Simulation summary

1. Ba3Sr2Pd(100) slab (Immm, no. 71), thickness t = 8.7 Å: r2SCAN work function 2.44 eV
2. sanguite (KCuCl3) (P21/c), (001) surface, 8.6 Å film: PBEsol (remark: not the ground state) γ_surf 0.30 J/m^2
3. AuAg3(001) slab (Cmcm, no. 63), thickness t = 9.4 Å: PET-OMat-S (machine-learned potential) γ_surf 0.70 J/m^2
4. gamma-MoC (P-6m2, no. 187), Sb_Mo defect, substituted fraction x = 1/18: HSE06 electronic density of states near the Fermi level (within about 0.4 eV) 0.197 states/eV per atom
5. CdZn3S3Te (Cm): BEEF-vdW (remark: doubtful: it includes the strain energy of another functional's geometry) heat of formation -0.64 eV/atom
6. Hf3TaS2Se6 (P2/m, no. 10), Se_S[0] defect, 36 atoms per supercell: HSE06+D3(BJ) electronic density of states near the Fermi level (within about 0.4 eV) 0.244 states/eV per atom
7. Sc2Sb2Se3S3 (Pm, no. 6): PET-OMat-S+D3(BJ) (machine-learned potential) bulk modulus 37 GPa
8. HfTiN2(001) slab (I41/amd, no. 141), thickness t = 4.4 Å: LDA electronic density of states near the Fermi level (within about 0.2 eV) 0.493 states/eV per atom